When the Holt-type inversion domain boundary on (10-10) in AlN (No. 186) (with an in-plane translation away from the ideal structure) is calculated with LDA on r²SCAN geometries (remark: not checked against measurements), the fault energy per unit area is 5927 mJ/m².

When O-doped InAs (F-43m, 5.6×10²⁰ cm⁻³, 3.12% of As sites substituted) (ordered neutral dopants, r2SCAN+rVV10 lattice parameters of the pristine host, spin-orbit coupling neglected) is calculated with HSE06 on r²SCAN geometries (remark: not checked against measurements; its carriers are neither clearly free nor bound; the conduction band edge is ill-defined), the doping-induced energy shift of the bottom level of the split CB edge manifold is -0.567 eV, the unfolding weight of the lowest-energy CBM sublevel is 68 %, the doping-induced shift of the second-lowest level of the split conduction band edge is 0.762 eV and the unfolding weight of the second CBM sublevel in order of increasing energy is 25 %.

We ran PBEsol at r²SCAN's lattice on a boron dopant on a silicon site neighboring a vacancy on the nitrogen sublattice in β-Si₃N₄ (charge state 0, Cs symmetry) and found that its mean separation of the defect's boron atom from 3 neighbouring nitrogen atoms is 1.487 Å.

We ran PBEsol on HSE06 geometries on the model's only O atom bonded to two In, one Ga and one Zn in the amorphous InGaZn4O7 in a stack of amorphous HfO2 on amorphous InGaZn4O7 (remark: atoms' shifts narrowly missed their lab check; one small model of the interface) and found that its initial-state O 1s BE shift vs. the mean BE inside a-InGaZn₄O₇ is -0.24 eV.

When an O atom (neighbours Ga at 1.89 Å (which has 4 O), In at 2.22 Å (5 O), In at 2.22 Å (6 O), In at 2.27 Å (5 O); 2.71 Å from the defect) at an O vacancy (charge +1; the missing O was bonded to 2 In and 2 Zn; nearest metals Zn at 1.8 Å, In at 2.0 Å, Zn at 2.1 Å, In at 2.4 Å and Ga at 3.4 Å) in InGaZnO₄ quenched into the amorphous state at 270 K ps⁻¹ is calculated with LAK on r²SCAN geometries (remark: not checked against measurements; a learned potential made the glass; it may ionize in a larger cell; this form is never the stable one in HSE06), the ¹⁷O a_iso is -61.4 MHz, the principal ¹⁷O HFCC (smallest in magnitude) is -54.3 MHz, the ¹⁷O hyperfine principal value (intermediate in magnitude) is -54.5 MHz and the principal value of A(¹⁷O) with the largest magnitude is -75.3 MHz.

When GB diffusion of Cu in the Σ5 (210)[001] symmetric tilt GB of fcc Al is calculated with r2SCAN meta-GGA (remark: this method missed its lab check), the activation energy for diffusion along [001] (including any defect formation energy) is 0.88 eV, the activation energy for diffusion along [1-20] (including any defect formation energy) is 1.19 eV, the activation energy difference relative to bulk diffusion, along the easiest direction is -0.50 eV and the Q_gb,min − Q_bulk + E_seg is -1.07 eV.

When the gas-phase reaction ZnCl(NMe2) → Zn(NMe2) + Cl is calculated with PBE0-D3(BJ), the initial-state Zn-Cl bond length for the ligand that is lost is 2.073 Å, the summed Wiberg-Mayer bond order to the departing ligand is 0.49, the inverse compliance constant of the breaking bond is 261 N/m, the Bader charge of the leaving ligand in the reactant is -0.58 e and the vertical electronic dissociation energy (unrelaxed fragments) is 452 kJ mol⁻¹.

We ran HSE06 (partly with r²SCAN force constants) + T-matrix and Boltzmann transport on a nitrogen dopant on an oxygen site in α-Al₂O₃ (defect charge -1, conc. 1E20 cm-3, temp. 300 K, relaxation-time approx., w/o free-carrier scattering) (remark: the same calculation in r2SCAN missed its lab check on dopants that give free carriers; the defect's scattering is probably a little low) and found that its frequency below which phonons carry 50% of the heat is 4.8 THz and its phonon MFP Λ at κ_cum/κ_L = 50% is 53 nm.

We ran ωB97M-V/SMD//B3LYP-D4 on the aqueous Ga(OH)₂(H₂O)-OGa(OH)₂(H₂O) + HBr reaction (Ga–O cleavage, Ga₂O₃ cluster model) (microsolvated by 3 additional H2O, c(preassociated etchant) = 1 mol/L, entering ligand first adds to the metal center) (remark: this method missed its lab check; in ωB97M-V/SMD it lies below a neighboring minimum, so is no barrier from that side; includes the metal's uptake of water; the metal may hold too few waters; forms with a further bridge, which can be much lower, were left out) and found that its free energy of the Ga–Br bond-forming transition state TS1 relative to the isolated reactants at 25 °C is -20.2 kJ mol⁻¹.

We ran HSE06 hybrid DFT on an O vacancy with added Cl near the interface of orthorhombic Hf0.5Zr0.5O2(100) on amorphous SiO2 (0.3 Å into the orthorhombic Hf0.5Zr0.5O2 from interface 1) (remark: one site in one model; not checked against measurements) and found that its binding energy (positive if bound) relative to a free Cl atom (Fermi level at the VBM of orthorhombic Hf0.5Zr0.5O2) is 0.98 eV.

When gas-phase YOF fragmenting into YO and atomic fluorine is calculated with CCSD(T)//ωB97X-D3(BJ) (remark: not checked against measurements), the energy required to break the bond at T = 0 K is 5.88 eV.

We ran HSE06 on r²SCAN+rVV10 geometries on a free-standing (010) film of 2 cation layers cut from polar orthorhombic (Pmn21) HfO2 (indexed on a 3.4 × 5.1 × 3.8 Å cell, bare) (remark: not checked against measurements) and found that its surface energy σ (mean of both faces) is 0.74 J/m2, its E − E(bulk monoclinic P21/c) is 729.8 meV per cation, its E(parent bulk) − E(monoclinic P21/c bulk) is 135.6 meV per cation and its abs(E_vac(top face) − E_vac(bottom face)) is 0.00 eV.

We ran RPBE on a chlorine dopant on a silicon site in Zr₂Si (No. 140) (remark: not checked against measurements) and found that its E_f − E_f,min for Cl sites, Zr-rich limit bounded by zero native defect formation energy is 0.00 eV, its E_f − E_f,min for Cl sites, Si-rich limit bounded by zero native defect formation energy is 0.77 eV and its formation energy relative to the most stable Cl site, at the midpoint of the chemical potential range is 0.00 eV.

We ran rev-vdW-DF2 on the reaction Al(CH3)3* → Al(CH3)2* + CH3* on Al-terminated θ-CuAl2(001) precovered with 1.6 dmap per nm² (1.83 nm² cell, dmap: 1-dimethylamino-2-propoxide) (remark: this method missed its lab check on clean surfaces' barriers; the layer rearranges into a higher form than its reference, and a lower one may exist; the clean surface's cell may differ in width) and found that its ΔE_a,app (covered − clean), with gas-phase reference states is 0.19 eV.

When the gas-phase reaction Hf(CH3O)(MeCp)2(CH3) + cyclo[OSiH2OSiH2] → Hf(OSiH2OSiH2CH3)(CH3O)(MeCp)2 (second reactant: a molecular model of a siloxane ring of two Si; surface modeled: silica) is calculated with r²SCAN-D4//ωB97X-D3(BJ) (remark: not checked against measurements), the enthalpy barrier at 298 K with respect to the free reactants on the singlet potential energy surface is 26.1 kJ mol⁻¹.

We ran r²SCAN ΔSCF on r²SCAN+rVV10 geometries on a Cl atom (bonded to Al; one of 3 alike) of intact adsorbed AlCl3 on silicon (100) surface in the 2×1 reconstruction with one chlorine atom bonded to each dimer atom (adsorbate coverage of 0.85 per nm²) (remark: not checked against measurements) and found that its Cl 2p3/2 binding energy shift relative to Cl bonded to Al in gas-phase AlCl₃ is -2.28 eV, its initial-state contribution to the Cl 2p3/2 core-level shift relative to Cl bonded to Al in gas-phase AlCl₃ is -0.94 eV and its Cl 2p3/2 final-state shift (screening part only) vs. Al-bonded Cl in AlCl₃(g) is -1.34 eV.

We ran r²SCAN+SOC + Boltzmann transport with a constant mean free path on Lu3Cu4Si4 (Immm) (r2SCAN structure, axes a < b < c) (remark: the same calculation in r2SCAN missed its lab check; so anisotropic that a polycrystal's value can lie far from the mean) and found that its Hall carrier concentration n_H at 295 K (from the magnitude of the mean R_H) is 0.855 ×10²² cm⁻³ and its ratio of Hall mobility to mean free path (in nm) at 295 K is 2.60 cm²/(V s).

When a Zn atom (bonded to 3 O; to 4 O without the defect; 2.66 Å from the defect) at an O vacancy (charge 0; the missing O was bonded to 2 In, 1 Ga and 1 Zn; nearest metals Ga at 1.7 Å, In at 2.1 Å, In at 2.4 Å, Zn at 2.7 Å and Zn at 2.9 Å) in amorphous mixed oxide of indium, gallium and zinc in the atomic proportions 2:1:3 is calculated with LAK on r²SCAN geometries (remark: such values missed their lab check; a learned potential made the glass; it may ionize in a larger cell), the zinc-67 quadrupolar coupling C_Q is 57.1 MHz.

When the gas-phase dissociative electron attachment e⁻ + MoO2Cl(OtBu) → MoOCl(OtBu) + O⁻ is calculated with PBE0-D3(BJ)//ωB97X-D3(BJ) (remark: not checked against measurements), the thermochemical threshold at 0 K is 4.79 eV.

When bis(ethylcyclopentadienyl)ruthenium adsorbed on a full inhibitor layer of trichloro(propyl)silane (bound by Si(nPr)Cl3 → SiC3H7Cl2* + Cl*; 2.0 per nm²) on clean Cu(111) surface (A = 1.48 nm² per cell) is calculated with transition-state theory on r²SCAN+rVV10 (remark: not checked against measurements; with estimated vibrations), the molecular desorption activation energy from the local Arrhenius slope at 250 °C is 0.73 eV, the log10 of the pre-exponential factor for molecular desorption in s⁻¹ at 250 °C is 18.2, the log10[k_des,mol (s⁻¹)] at 150 °C is 9.5, the log10[k_des,mol (s⁻¹)] at 250 °C is 11.2 and the log10[k_des,mol (s⁻¹)] at 350 °C is 12.3.

When a tin dopant on a silicon site neighboring a vacancy on the oxygen sublattice in low quartz (SiO₂) (spin-polarized, total moment 1 μB at charge state -1 and 0 μB at charge state -2) is calculated with HISS (remark: the same atoms are lower as another defect), the generalized coordinate change ΔQ, charge states -1/-2 is 4.16 amu^½ Å and the ΔR_max between charge states -1 and -2 is 0.42 Å.

We ran binary-encounter-Bethe (BEB) theory on Hartree-Fock orbitals with an ωB97M-V threshold on gaseous Mo(allyl)3 (name: tris(allyl)molybdenum) (remark: not checked against measurements; Hartree-Fock's electronic state may differ from DFT's) and found that its maximum total electron-impact ionization cross section is 28.0 Å² and its peak position of the electron-impact ionization cross section is 72 eV.

When initially clean NiAl(110) after adsorption of 8.7 H atoms per nm² (surface area of 0.92 nm² per cell) is calculated with r²SCAN+rVV10, the mean Bader charge (added H bonded to 1 Al and 2 Ni) is -0.46 e, the mean H-Ni bond length (added H bonded to 1 Al and 2 Ni) is 1.713 Å and the mean H-Al bond length (added H bonded to 1 Al and 2 Ni) is 1.993 Å.

We ran r²SCAN+rVV10 on (benzene)(1,3-cyclohexadiene)ruthenium adsorbed on bare θ-TaN(0001), ending in Ta (adsorbed as the whole molecule, 1.12 per square nanometre) (remark: the program warned about an electronic state; partly dissociated, with a bond stretched by over 18%; the surface is metastable, as it has a lower form) and found that its length of the shortest adsorbate-to-surface C-Ta bond is 2.23 Å, its length of the shortest adsorbate-to-surface Ru-Ta bond is 2.62 Å, its length of the shortest adsorbate-to-surface H-Ta bond is 2.00 Å, its largest-magnitude change in Ru-C bond length on adsorption (signed) is 0.749 Å, its largest C-C bond length change, adsorbed minus free molecule is 0.099 Å and its largest-magnitude change in C-H bond length on adsorption (signed) is 0.092 Å.